[r²SCAN-L] Au8Sn2SiGeSb4 [C2/m] (remark: doubtful: it includes the strain energy of another functional's geometry): energy of mixing from Au4SnGeSb2 and Au4SnSiSb2 in the Imma structure = 0.180 meV/atom